BaMgPF in P4/nmm, (102) surface / r2SCAN meta-GGA / ionization energy 3.76 eV
Ca₂BeN₂ in Ibam, (101) surface plane / r2SCAN meta-GGA / surface energy 0.89 J/m²
Ti₃Mo₂Au₃C₄ in P6₃/mmc / r2SCAN meta-GGA / formation energy -0.51 eV per atom
Cd₃Zn₄Al₄Se₁₂ in P1 / r2SCANh / magnetic moment 0.00 μB per atom
Mg₁₅ZnS₁₆ in Cmm2 / r2SCAN meta-GGA / shear modulus 22 GPa / Young's modulus 58 GPa
TiMoTc in Cmmm / r2SCAN meta-GGA / mean energy of a set of vacancies 2.65 eV
2H-NbSe₂ / r2SCAN+rVV10 / formation energy -1.01 eV per atom
Zr28Ti8In8Pb6SnC20Bi6 in Cm, no spin / r2SCAN meta-GGA / density 7.68 g/cm³ / cohesive energy 5.97 eV/atom / states at Fermi level 0.289 per eV per atom